## ilmenite-type MgGeO3 in R-3, electrons
r2SCAN + spin-orbit coupling results
maximum PF/τ at 300 K: 2.5 ×10¹⁰ W/(m K² s)
maximum PF/τ at 600 K: 6.9 ×10¹⁰ W/(m K² s)
maximum PF/τ at 900 K: 12 ×10¹⁰ W/(m K² s)